Calculations on a Si dangling bond (backed by three Si, a model of the Pb1 centre) with added CH3 near the interface of (001) silicon with a Si4O5N2 overlayer (1.1 Å on the silicon side of interface no. 2) with r2SCAN (remark: one site in one model; its depth differs with its charge; this method missed its lab check) yield a C-H bond length (charge state 0) of 1.068 Å, a harmonic C-H stretch wavenumber (charge state 0) of 3324 cm-1, an anharmonic C-H stretch wavenumber (charge state 0) of 3216 cm-1, a harmonic C-D stretch wavenumber (charge state 0) of 2441 cm-1 and an anharmonic C-D stretch wavenumber (charge state 0) of 2382 cm-1.